DFT results

GaN (space group P63mc) doped with 1.2×10²¹ cm⁻³ Te (2.78% of the N sublattice), periodic array of neutral dopants, at the undoped r2SCAN lattice, no spin-orbit coupling | HSE06 on r2SCAN geometries (remark: not checked against measurements) | free-electron count per dopant 1 | calculated band gap Eg of the undoped host 3.199 eV
hydroxylated α-Al2O3(0001), with 15.3 bridging OH per nm², reaction O-H* + O-SiCl3* → (O)2SiCl2* + HCl (later ligand exchange; following O-H* + SiCl4 → O-SiCl3* + HCl; the grafted Si is bonded to one O of the surface), 1.37 nm² cell | RPBE//r2SCAN+rVV10 (remark: not checked against measurements) | energy of reaction to the separated products 0.50 eV | E_rxn to the isolated products, best site sampled 0.25 eV | reaction energy to the adsorbed products, before desorption 0.43 eV | energy required to desorb the gaseous product 0.07 eV
α-quartz SiO2 in P3221, Ga on Si's site next to N on O's site, charge +1, spin 1/2, about C1 symmetry, nucleus: Ga with 3 O at 1.74 to 2.06 Å and 1 N at 1.95 Å, part of the defect, 1.95 Å from the atom with the most spin | DD-PBE0 on HSE06 geometries (remark: the isotropic part lacks core polarization) | A_iso(⁶⁹Ga) -107 MHz | ⁶⁹Ga anisotropic hyperfine parameter b (A∥ = a + 2b) -3.16 MHz
NO-covered Mo(321), 1.11 nm² cell | r2SCAN+rVV10//rev-vdW-DF2 (remark: at best metastable in rev-vdW-DF2) | average binding energy per adsorbate at 0.9 per nm², with negative meaning bound -3.75 eV | average binding energy per adsorbate at 3.6 per nm², with negative meaning bound -3.86 eV
Mo monomer on Co(0001) with a quarter of the first-layer atoms replaced by Ta | RPBE (remark: the added element's arrangement is assumed) | nearest Co neighbor distance at the minimum-energy binding site 2.24 angstrom | vertical distance above the outermost atom of the clean surface, at the minimum-energy site 1.54 angstrom | Bader charge at the lowest-energy site 0.25 e | abs(ms) of the adatom from Hirshfeld partitioning, lowest-energy adsorption site 0.40 μ_B
CH3CH(CH3)CH3 adsorbed on Al/Ir-terminated IrAl(110) | rev-vdW-DF2 | d(C–C) in the adsorbate 1.52 angstrom | C–H bond length in the adsorbate 1.15 angstrom
gas-phase dissociative ionization e⁻ + GeF4(thf) → GeF3(thf)⁺ + F + 2 e⁻, thf: tetrahydrofuran | ωB97M-V//ωB97X-D3(BJ) (remark: not checked against measurements) | 0 K thermochemical limit for the reaction 11.91 eV
amorphous SiCN:H dielectric whose H atomic fraction is 39% (represented by Si₃₆N₂₂C₂₈H₅₄), one HF molecule, at one cell's lowest site, centred 1.89 Å from the nearest atom of the undisturbed glass, closest contact H to N 1.34 Å | PBE0-D3(BJ) on r2SCAN+rVV10 geometries (remark: not checked against measurements; the glass is a bond-switching model; for the intact gas, which may also react with the glass) | solution energy (relative to the free gas, negative if bound) -0.63 eV
an isolated pair of neutral He and Ba atoms, lowest electronic state found, positive if the Ba end is positive | scalar-relativistic r2SCAN | dipole moment μ at an interatomic distance of 1.4 Å 1.98 D | dipole moment μ at an interatomic distance of 1.5 Å 1.40 D | dipole moment μ at an interatomic distance of 1.6 Å 0.82 D | dipole moment μ at an interatomic distance of 1.8 Å -0.22 D | dipole moment μ at an interatomic distance of 2 Å -0.99 D | dipole moment μ at an interatomic distance of 2.2 Å -1.48 D
boron-doped amorphous silica (4 B per 15 Si, Si₃₀B₈O₇₂ supercell), reaction B-O + H2O → B-OH + H-O of one molecule with one B-O bond, at one 1.37 Å bond picked as typical, with the attacked B bonded to 3 O, and the leaving O to 1 B and 1 Si at an angle of 130° to the bond, in the product | r2SCAN+rVV10 (remark: the glass is a bond-switching model) | B–O distance (attacked atom to leaving atom) 2.63 angstrom | d(B–O) between the attacked atom and the O from the molecule 1.36 angstrom | distance between the attacking molecule's oxygen and the transferring hydrogen 3.11 angstrom | O(leaving)–H(transferred) distance 0.97 angstrom
AlH₃(N(CH₃)₃)* → AlH₃* + N(CH₃)₃* on the Ni(111) surface | harmonic transition-state theory on RPBE//rev-vdW-DF2 (remark: it probably has a faster way to split; no saddle, and the path may rise further) | decadic logarithm of the forward rate coefficient in s⁻¹ at 200 °C 1.0 | decadic logarithm of the forward rate coefficient in s⁻¹ at 300 °C 3.1 | decadic logarithm of the forward rate coefficient in s⁻¹ at 400 °C 4.6 | log10 of the reverse rate constant in s⁻¹ at 300 °C, per site at unit coverages 13.1 | log10 of the reaction probability per gas-surface collision at 300 °C 0.0
Mo monomer on W(110) with a quarter of the first-layer atoms replaced by Ga | r2SCAN+rVV10 (remark: the added element's arrangement is assumed) | nearest W neighbor distance in the transition-state geometry of the most favorable hop 2.29 angstrom | elevation above the unadsorbed surface's outermost atom at the activated state of the easiest hop 1.45 angstrom | Bader charge at the saddle point of the lowest-barrier hop 0.04 e | magnitude of the adatom's Hirshfeld spin moment at the transition state of the lowest-barrier hop 0.10 μ_B
Ti(NH)I/TiN(100) with mixed N/Ti termination | r2SCAN+rVV10//rev-vdW-DF2 (remark: the same calculation in rev-vdW-DF2 missed its lab check) | ΔE_form (ref. Ti(s), HI(g), NH₃(g), H₂(g)) -2.82 eV
rhombohedral germanium telluride, point defect Pdᵢ, with the pure elements as reservoirs | hybrid DFT (HSE06) (remark: a lower state may be missing; a hybrid suits this metal reservoir poorly; not checked against measurements) | defect formation enthalpy with the Fermi energy at midgap 0.02 eV | energetically most favorable charge state, Fermi level halfway between VBM and CBM 0.00 e | defect formation energy of the 0 charge state for EF at the valence band edge 0.02 eV
missing oxygen atom in amorphous In-Ga-Zn oxide with In, Ga and Zn in the atomic ratio 5:1:3, mean over sites | DD-PBE0 (remark: a learned potential made the glass; not checked against measurements; in r2SCAN it would probably ionise first at most sites; a larger cell would probably lower r2SCAN's barrier at most sites) | Ea,min (single vacancy hop, q = 0) 1.80 eV
clean Si(100)-p(2×2) with buckled dimers, Cl atom (bonded to Si of the surface) of reacted SiCl4 (split into Cl3Si (on Si) and Cl (on Si)), coverage 0.85 per nm² | HSE06 ΔSCF on r2SCAN+rVV10 geometries (remark: not checked against measurements; other products may be lower) | ΔEB(Cl 2p3/2) relative to Si-bonded Cl in SiCl₄ gas -2.79 eV